DFT results

LaOs5B4 (P2/m, monoclinic); PBE; net magnetic moment: 0.00 μB/atom
Na4OI2 (I4/mmm, tetragonal); r²SCAN+rVV10; density: 3.58 g/cm³; energy above competing phases: -6 meV/atom; cohesive energy: 2.93 eV/atom
MnVO4 (C2/m, monoclinic); r²SCAN+U; formation energy: -2.19 eV/atom
NaMnFeF6 (P4_2nm, tetragonal); r²SCAN+U; formation energy: -2.86 eV/atom
InSe (Iba2, orthorhombic); vdW-DF3-opt2; volume: 28.4 Å³/atom
Ca2MgSb2 (P4/mbm, tetragonal), non-spin-polarized; r²SCAN; volume: 29.0 Å³/atom
HgPtCl6 (R3); r²SCAN+rVV10; net magnetic moment: 0.00 μB/atom
LuPdGe (Imm2, orthorhombic); r²SCAN; net magnetic moment: 0.00 μB/atom
Mg2V2O5(OH)3 (P1, triclinic); HSE06; calculated band gap: 2.70 eV
GdIrAgH6 (F-43m, cubic); r²SCAN; volume: 9.7 Å³/atom
PbCdIn2Te4 (R3m, rhombohedral); r²SCAN+rVV10; formation energy: -0.39 eV/atom
Cs2AgNbS4 (Fddd, orthorhombic); r²SCAN+rVV10; formation energy: -1.23 eV/atom
Rb3Sn2I9 (P3m1, trigonal); r²SCAN+rVV10; volume: 43.1 Å³/atom
KCoSnO4 (P2_1/m, monoclinic); r²SCAN+U; calculated band gap: 2.92 eV
Y3ZrRh4 (P4/mmm, tetragonal); r²SCAN; volume: 19.4 Å³/atom
Sc2MgCu2 (Cmmm, orthorhombic); r²SCAN; density: 4.31 g/cm³; energy above competing phases: 22 meV/atom; cohesive energy: 3.71 eV/atom; states at Fermi level: 0.68 per eV per atom
MoBr2Cl (C2/c, monoclinic); r²SCAN; formation energy: -0.83 eV/atom
Cs3Ni2Cl7 (I4/mmm, tetragonal); PBE; net magnetic moment: 0.00 μB/atom
TlCuFe2S4 (Cm, monoclinic); r²SCAN; density: 4.23 g/cm³; energy above competing phases: 61 meV/atom; cohesive energy: 3.89 eV/atom
NiCr2Se4 (C2/m); r²SCAN; formation energy: -0.69 eV/atom
Tc2FeAl (Fm-3m, cubic); PBE; density: 8.53 g/cm³; energy above competing phases: 167 meV/atom; cohesive energy: 5.67 eV/atom; states at Fermi level: 1.04 per eV per atom
Nd3(OH)9·4H2O (Pm); r²SCAN+rVV10; volume: 8.9 Å³/atom
Co3Se2S (Cmme, orthorhombic); r²SCAN (remark: the magnetic order is undecided); net magnetic moment: 0.00 μB/atom
GeF2 (P2_12_12_1, orthorhombic); r²SCAN+D4; density: 3.91 g/cm³; energy above competing phases: 11 meV/atom; vs measured: density = 3.64 g/cm³ (orthorhombic, 298 K)
WFe4CoAl4 (P4/mmm, tetragonal); r²SCAN; net magnetic moment: 0.00 μB/atom
BaSrSnS4 (P2_1/m, monoclinic); r²SCAN+rVV10; net magnetic moment: 0.00 μB/atom
MnTaF6 (P-1, triclinic); HSE06; narrowing of the HSE06 gap on aligning the spins: 0.00 eV; HSE06 gap with parallel spins: 2.11 eV
CsKSn2I6 (R3, rhombohedral); r²SCAN+rVV10; calculated band gap: 0.94 eV
LuScF6 (Fm-3m, cubic); PBE0; volume: 18.0 Å³/atom
Na2TlLuO4 (P2/m, monoclinic); HSE06; calculated least direct gap: 2.63 eV
Cr2O2(CO3) (C2/c, monoclinic); r²SCAN; largest atomic moment: 2.29 μB; magnetisation: 0.00 T; lead of parallel spins over the best other order: -27 meV per magnetic atom
DyMg7 (Im-3m); PBE; shear modulus: 24 GPa; Young's modulus: 60 GPa